| crystal | system | method | remark | hydrogen binding energy relative to the interstitial 1.8 Å inside amorphous Si₃N₄, with the Fermi level at the middle of the GaN band gap (positive if bound) [eV] | H binding energy (positive if bound) relative to interstitial H 1.8 Å into amorphous Si₃N₄, Fermi level at the CBM of GaN [eV] |
|---|---|---|---|---|---|
| N dangling bond (two Si back-bonds) carrying added H in the interface region of Si₃N₄ on polar GaN | depth 3.3 Å in a-Si₃N₄ from interface 1 with the Ga face (0001) of GaN | r²SCAN | one site in one model; the defect moves or rebonds away from this site; a lower structure may be missing; not checked against measurements | 0.62 | 0.62 |